crystal  system  method  remark  reaction energy (from the separated reactants to the adsorbed products) [eV]
bare molybdenum(110)  reaction Hf(NMe2)4 → C8H23HfN4* + H* (by C-H scission; Hf(NMe2)4 = tetrakis(dimethylamido)hafnium) at a full inhibitor layer of (dimethylamino)trimethylsilane (bound by SiMe3(NMe2) → SiC5H14N* + ½ H2; 2.0 per nm²), in-plane cell area 1.54 nm²  rev-vdW-DF2//r2SCAN+rVV10  not checked against measurements; the inhibitors move aside, over an unknown barrier  0.35